DFT (PBEsol) gives carbon-site fluorine in Hf2CH (R-3m, rhombohedral) (1 out of 7) a density of states within about 0.4 eV of the Fermi energy of 0.444 states/eV per atom.
DFT (PBE) gives titanium tantalum silicide (TiTaSi4) (F222, orthorhombic) a density of states within about 0.4 eV of the Fermi energy of 0.284 states/eV per atom.
DFT (PBE) predicts that silicon-site aluminum (next to 4 Ge, 2 Si, 4 Ti and 2 W) in WTi3Si3Ge (Pm, monoclinic) (8.33% Al substitution) has a density of states within about 0.4 eV of the Fermi energy of 0.591 states/eV per atom.
optB88-vdW gives InSbTe3 (R3m, rhombohedral) (remark: doubtful) a density of states within about 0.4 eV of the Fermi energy of 0.248 states/eV per atom.
r2SCAN meta-GGA predicts that platinum-site gallium (4-fold site) in jacutingaite (Pt2HgSe3) (1 out of 12) has a density of states within about 0.4 eV of the Fermi energy of 0.182 states/eV per atom.
DFT (PBEsol) gives copper-site palladium in Ni-Cu-Al compound Ni6CuAl (P4/mmm, tetragonal) (1 out of 4) a density of states within about 0.4 eV of the Fermi energy of 1.144 states/eV per atom, a spin polarisation of the electronic states near the Fermi level of -32.20 %, a net magnetic moment of the simulation cell (spin only) of 8.044 μB and a maximum site-projected spin moment of 0.390 μB.
r2SCAN+D3(BJ) predicts that a neutral vacant silicon site (4-fold site) in Si2CGe (Pmn21, orthorhombic) (supercell of 32 atoms) has a density of states within about 0.4 eV of the Fermi energy of 0.085 states/eV per atom.
DFT (PBE) gives Cd substituting for Ag in Heusler LiAg2Sn (Fm-3m) (12.5% Cd) (remark: doubtful: the k-mesh, or the interpolation on it, may be too coarse) a density of states within about 0.4 eV of the Fermi energy of 0.215 states/eV per atom.